DFT results

Formula, Space group, Case, Theory, Remark, Result
ordered Mg0.5Zn0.5Se, "Pmn2_1, no. 31", "(100) surface, film 8.2 angstroms in thickness", HSEsol, -, electron affinity (EA) 3.39 eV
Co3InO8Tl, "Cm, no. 8", -, DFT-HSE06, -, average volume per atom 10.6 Å3/atom
BaCu2SnS4 (CBTS), "P3_121, no. 152", "substitutional As on the S site (site 1 of 2), substituted fraction x = 1/12", DFT-PBEsol, -, ΔE_sub 1.74 eV
LaAgPb, P63mc, "(11-20) surface, 9.7 Å film", DFT-r2SCAN, -, surface energy σ 1.01 J m⁻²
Hg2S6TeZn5, "R3m, no. 160", -, r2SCAN0, -, calculated widest band gap in the vicinity of the Fermi level 1.146 eV; calculated energy separation between the highest filled and lowest empty states 1.146 eV
NiBF5, C2/c, "Cl substituting for F (site 1 of 3), 1 in 20", BEEF-vdW, not the ground state; doubtful: it includes the strain energy of another functional's geometry, ΔE_sub 1.98 eV
BaCoO3 (barium cobaltite), "Cmcm, no. 63", "(100) surface, film 11.4 angstroms in thickness", DFT-HSE06, -, calculated band gap 1.90 eV
Al4InN2P3, "R3m, no. 160", "(11-20) surface, film 3.6 angstroms in thickness", HSE12s+SOC, -, calculated band gap 2.71 eV
Ga3In3PSb5, "Cm, no. 8", -, DFT-r2SCAN, -, cell length a 14.56 Å; lattice constant b 4.407 Å; cell length c 12.48 Å
Ag2CdSSe3Sn, "Cm, no. 8", "substitutional Te on the Se site (site 2 of 2), substituted fraction x = 1/12", DFT-HSE06, doubtful, calculated widest band gap in the vicinity of the Fermi level 0.745 eV
GeLaTa, "P4/nmm, no. 129", "(100) surface, film 4.0 angstroms in thickness", r2SCAN+SOC, -, DOS within ~0.2 eV of EF 0.927 states/eV per atom
PdAuSn4, P4/mmm, "Cd substituting for Sn, 12.5% Cd", DFT-PBEsol, -, DOS within ~0.4 eV of EF 0.394 states/eV per atom
MgCd2SSe2, P3m1, "(11-20) surface, 7.8 Å film", DFT-PBEsol, -, average nearest-neighbor distance ⟨dNN⟩ 2.515 Å; z_max − z_min of the slab's atomic positions 7.139 Å; closest atom–atom distance 2.406 Å
B2 PdAl, Pm-3m, "Ga substituting for Pd, 12.5% Ga", DFT-HSE06, -, DOS within ~0.4 eV of EF 0.223 states/eV per atom
Nb2VW, "P4/mmm, no. 123", "neutral Nb vacancy, 32-atom host supercell, chemical potentials taken from the elemental phases", DFT-r2SCAN, not the ground state; doubtful, formation enthalpy 4.04 eV
Cu4GaTe5, R3m, "(11-20) surface, 8.3 Å film", DFT-PBEsol, -, WF 4.94 eV